Calculated properties

DFT-r2SCAN run on Ru in P6₃/mmc, hexagonal, substitutional Co solute on the Ru site at a coherent (101̄1) twin boundary finished: m_Co at the tighter site of the fault plane = 1.46 Bohr magnetons, magnetic moment of Co far from the fault = 1.57 Bohr magnetons
DFT-PBEsol run on Cu in Fm3̄m, cubic, foreign Co atom on the (100) crystal face, (9 1̄ 1) vicinal slab, no reconstruction, steps ∥ [011], terraces 11.4 Å across, 1 Co/7.6 Å of step, Co-for-Cu substitution at the step edge finished: local magnetic moment on Co = 1.7 Bohr magnetons